Simulation summary

We ran r2SCAN on CsY5S8 (C2/m) (-2.4% biaxial strain in the (001) plane) and found that its first-shell Cs bond distance (max.) is 4.156 Å and its strain component in the direction normal to (001) is 1.837 %.

When orthorhombic cesium aluminum telluride (CsAlTe2) (Immm) is calculated with HSE06, the first-shell Cs bond distance (max.) is 4.080 Å.

When orthorhombic MoKCsOF5 (Imm2) is calculated with HSE06, the first-shell Cs bond distance (max.) is 3.351 Å.

We ran HSE06 on CsTiSe2 (C2/c) (-2% biaxial strain in the (100) plane) and found that its first-shell Cs bond distance (max.) is 3.963 Å and its strain component in the direction normal to (100) is 1.791 %.

We ran HSE06 on orthorhombic cesium niobium oxide (Cs3NbO4) (Imm2) (under biaxial strain of +0.75% in the (001) plane) and found that its first-shell Cs bond distance (max.) is 3.154 Å and its strain component in the direction normal to (001) is -0.418 %.

We ran HSE06 on Cs3NaTe4 (Immm) and found that its first-shell Cs bond distance (max.) is 4.414 Å.

We ran HSE06 on monoclinic cesium thallium gallium oxide (Cs3Tl2GaO6) (C2/m) (under biaxial strain of +0.75% in the (010) plane) and found that its first-shell Cs bond distance (max.) is 3.433 Å and its strain component in the direction normal to (010) is -0.738 %.